Calculated properties

- Y6CuSe3S2 (space group C2/m), (010) surface, 11.9 Å film: PBEsol work function 2.76 eV
- hexagonal Mg5Zn (space group P-6m2), (11-20)-oriented surface, slab thickness = 9.4 Å: LDA work function 3.05 eV
- LaAu10Ag2 (space group P-1), Ni substituting for Au (site 5 of 6), 1 in 20: r2SCAN near-Fermi-level density of states (DOS, window half-width ≈ 0.4 eV) 0.343 states/eV per atom
- monoclinic CaMnCl6 (space group C2), 2D sheet, 2-layer stack: HSE06 largest on-site spin moment 3.307 Bohr magnetons
- monoclinic HfSbS4 (space group C2/m): rev-vdW-DF2 (remark: doubtful: it includes the strain energy of another functional's geometry) enthalpy of formation -0.97 eV per atom
- orthorhombic Pd4Cd4Ag (space group Imm2): MS-PBEl (remark: doubtful: it includes the strain energy of another functional's geometry) E_mix (ref. Pd4Ag5 and Pd4Cd5, both I4/mmm) -30.05 meV/atom
- trigonal Pt2Ga2Al (space group P-3m1): r2SCAN enthalpy of formation -0.80 eV per atom
- monoclinic NaO4I (space group C2/c), (001)-oriented surface, slab thickness = 11.7 Å: revTPSS ionisation energy 8.30 eV